Calculated properties

Crystal	Case	Method	Remark	E$_{th}$ (thermochemical, 0 K) [eV]
gas-phase dissociative ionization e⁻ + InBr3(NCMe) → InBr3 + MeCN⁺ + 2 e⁻	NCMe: acetonitrile	PBE0-D3(BJ)//ωB97X-D3(BJ)	not checked against measurements	12.62